{"formula": "HfSi", "sg": "Cmcm", "case": "face: (0 1 0), rich: Hf", "xc": "r2SCAN", "surface energy of the lowest termination of (010) at the Hf-rich limit [J/m²]": 1.83, "work function of the lowest termination of (010) at the Hf-rich limit [eV]": 4.51}